{"compound": "isolated neutral Te–Pt atom pair", "system": "collision treated classically, repulsive wall only, lowest state found, as a function of relative translational energy", "method": "scalar-relativistic PBE0", "remark": "not checked against measurements", "momentum-transport cross section for collisions at 100 eV [Å²]": 5.69, "momentum-transport cross section for collisions at 300 eV [Å²]": 3.81, "momentum-transport cross section for collisions at 1000 eV [Å²]": 2.21, "momentum-transport cross section for collisions at 3000 eV [Å²]": 1.25}
{"compound": "isolated neutral Rb–Ba atom pair", "system": "collision treated classically, repulsive wall only, lowest state found, as a function of relative translational energy", "method": "scalar-relativistic LDA", "remark": "not checked against measurements", "momentum-transport cross section for collisions at 100 eV [Å²]": 6.00, "momentum-transport cross section for collisions at 300 eV [Å²]": 3.58, "momentum-transport cross section for collisions at 1000 eV [Å²]": 1.88, "momentum-transport cross section for collisions at 3000 eV [Å²]": 0.994}
{"compound": "isolated neutral Na–Ta atom pair", "system": "collision treated classically, repulsive wall only, lowest state found, as a function of relative translational energy", "method": "scalar-relativistic ωB97M-V", "remark": "not checked against measurements", "momentum-transport cross section for collisions at 100 eV [Å²]": 3.61, "momentum-transport cross section for collisions at 300 eV [Å²]": 2.08, "momentum-transport cross section for collisions at 1000 eV [Å²]": 1.08, "momentum-transport cross section for collisions at 3000 eV [Å²]": 0.541}
{"compound": "isolated neutral Cu–Xe atom pair", "system": "collision treated classically, repulsive wall only, lowest state found, as a function of relative translational energy", "method": "scalar-relativistic LDA", "remark": "not checked against measurements", "momentum-transport cross section for collisions at 100 eV [Å²]": 4.38, "momentum-transport cross section for collisions at 300 eV [Å²]": 2.81, "momentum-transport cross section for collisions at 1000 eV [Å²]": 1.59, "momentum-transport cross section for collisions at 3000 eV [Å²]": 0.837}
{"compound": "an isolated pair of neutral Zr and Mo atoms", "system": "lowest electronic state found, classical scattering by the repulsive part of the potential, by centre-of-mass energy", "method": "scalar-relativistic MP2", "remark": "not checked against measurements; less sure, as one determinant describes the pair poorly; far from CCSD(T), as second order isn't enough", "momentum-transport cross section for collisions at 100 eV [Å²]": 4.43, "momentum-transport cross section for collisions at 300 eV [Å²]": 2.99, "momentum-transport cross section for collisions at 1000 eV [Å²]": 1.71}
{"compound": "isolated neutral Mo–Cs atom pair", "system": "collision treated classically, repulsive wall only, lowest state found, as a function of relative translational energy", "method": "scalar-relativistic r2SCAN", "remark": "not checked against measurements", "momentum-transport cross section for collisions at 100 eV [Å²]": 5.67, "momentum-transport cross section for collisions at 300 eV [Å²]": 3.59, "momentum-transport cross section for collisions at 1000 eV [Å²]": 1.96, "momentum-transport cross section for collisions at 3000 eV [Å²]": 1.06}
{"compound": "isolated neutral Ne–Ba atom pair", "system": "collision treated classically, repulsive wall only, lowest state found, as a function of relative translational energy", "method": "scalar-relativistic r2SCAN", "remark": "not checked against measurements", "momentum-transport cross section for collisions at 100 eV [Å²]": 3.58, "momentum-transport cross section for collisions at 300 eV [Å²]": 2.13, "momentum-transport cross section for collisions at 1000 eV [Å²]": 1.07}
{"compound": "isolated neutral Pd–Ba atom pair", "system": "collision treated classically, repulsive wall only, lowest state found, as a function of relative translational energy", "method": "scalar-relativistic CCSD(T)", "remark": "not checked against measurements; less sure, as one determinant describes the pair poorly", "momentum-transport cross section for collisions at 1000 eV [Å²]": 2.04}